Simulation summary

SmZrF7 [No. 4] by PBEsol with Hubbard-I f levels → calculated gap in the Hubbard-I limit, where it is zero or a 4f level sets it 6.3 eV
Sm4N [No. 221] by PBEsol with Hubbard-I f levels → calculated gap in the Hubbard-I limit, where it is zero or a 4f level sets it 0.0 eV
BaEuAl4O8 [P-31m] by PBEsol with Hubbard-I f levels → calculated gap in the Hubbard-I limit, where it is zero or a 4f level sets it 3.3 eV
SmMo2Si2C [P4/mmm] by PBEsol with Hubbard-I f levels → calculated gap in the Hubbard-I limit, where it is zero or a 4f level sets it 0.0 eV